Task: estimate the r2SCAN result for Ca on Al's site next to Hf on Al's site in alpha-Al2O3 (R-3c) (charge 0, atom: Ca with 6 O at 2.06 to 2.36 Å, part of the defect).
Answer: net Bader charge on Ca in the ground state 1.49 e

Task: estimate the r2SCAN result for rhenium diffusing by the vacancy mechanism in hexagonal Zr (zirconium) (P63/mmc) (substitutional on the Zr site, paired with V_Zr).
Answer: local magnetic moment on Re in the most stable configuration 0 Bohr magnetons, ground-state relaxation volume -24.5 Å³ and shortest Re–Zr interatomic distance in the most stable configuration 2.83 Å

Q: What does HSE06 give for N_O–Ca_Hf in baddeleyite-type hafnium oxide (ground-state structure at each charge state q) (remark: not checked against measurements)?
A: The V_rel (q = +1, EF = VBM) is 10.3 Å³ and the relaxation volume in charge state +1 with the Fermi level at the conduction band minimum is 10.3 Å³.

Task: estimate the r2SCAN result for diffusion of the interstitial N along the coincidence interface of tetragonal WSi2(110) with Ta-terminated WC-type TaN(0001) (4:9 coincidence cell, rotation angle 0.2°, TaN strained by 3.1% and 2.3%) (remark: this method missed its lab check; an idealized interface).
Answer: barrier height for diffusive migration along [-111] 2.42 eV, in-plane diffusion barrier normal to [-111] 2.60 eV, excess migration barrier over bulk for the easiest direction 1.54 eV and migration barrier in the easiest direction minus the bulk's, plus the segregation energy -2.93 eV